Computed values

harmonic transition-state theory on RPBE//rev-vdW-DF2 run on surface step HCOOH* + F* → HCOO* + HF* on the (211) face of iridium (remark: a lower minimum lies just before the saddle; the saddle is mainly another motion than the bond's breaking) finished: 200 °C forward rate constant per site at unit coverages, log10(k/s⁻¹) = 11.3, 300 °C forward rate constant per site at unit coverages, log10(k/s⁻¹) = 11.4, 400 °C forward rate constant per site at unit coverages, log10(k/s⁻¹) = 11.6
harmonic transition-state theory on RPBE//rev-vdW-DF2 run on C–H activation step C5H6(a) → C5H5(a) + H(a) on molybdenum (111) finished: log₁₀ of the forward rate constant kf (s⁻¹) at 200 °C = 8.9, log₁₀ of the forward rate constant kf (s⁻¹) at 300 °C = 9.6, log₁₀ of the forward rate constant kf (s⁻¹) at 400 °C = 10.2, log10(k_rev/s⁻¹) at 300 °C, per site at unit coverages = 1.2, log10 of the reactive sticking probability at 300 °C = -0.1
harmonic transition-state theory on rev-vdW-DF2 run on surface step CH₂C(C)CH₂* + O* → CH₂C(C)CH* + OH* on the (0001) face of ruthenium (remark: this method missed its lab check on barriers) finished: 200 °C forward rate constant per site at unit coverages, log10(k/s⁻¹) = -3.6, 300 °C forward rate constant per site at unit coverages, log10(k/s⁻¹) = -0.6, 400 °C forward rate constant per site at unit coverages, log10(k/s⁻¹) = 1.4, log10(k_rev/s⁻¹) at 300 °C, per site at unit coverages = 5.8
harmonic transition-state theory on rev-vdW-DF2 run on surface reaction SiH(ads) → H(ads) + Si(ads) on Rh(211) (remark: this method missed its lab check on barriers) finished: log₁₀ of the forward rate constant kf (s⁻¹) at 200 °C = 13.0, log₁₀ of the forward rate constant kf (s⁻¹) at 300 °C = 13.1, log₁₀ of the forward rate constant kf (s⁻¹) at 400 °C = 13.1, log10(k_rev/s⁻¹) at 300 °C, per site at unit coverages = 9.6